First-principles data

Task: estimate the r²SCAN result for a neutral Ga vacancy in LaPdGa (Pnma) (Ga-rich).
Answer: defect formation energy 1.72 eV